Calculated properties

| Formula | Case | Theory | Remark | Reaction enthalpy at 298 K [kJ mol⁻¹] |
|---|---|---|---|---|
| the gas-phase reaction Zn(C2H5)(acac) → ZnH(acac) + C2H4 | acac: acetylacetonate | r²SCAN-D4//PBE0-D3(BJ) | the same calculation in ωB97M-V missed its lab check | 101.8 |